Formula; Case; Theory; Remark; Nuclear quadrupole coupling constant C_Q of ¹⁷O [MHz]
amorphous InGaZnO4 of low density (5.24 g/cm³); "O atom (bonded to 1 In and 2 Ga; 2.66 Å from the defect) at interstitial H (charge -1; as H on metal; nearest metals Ga at 1.6 Å, In at 2.0 Å, Ga at 2.9 Å, Ga at 3.1 Å and Ga at 3.1 Å)"; HSE06 on r2SCAN geometries; "such values missed their lab check; a learned potential made the glass; usually not the lowest form at this charge"; 5.61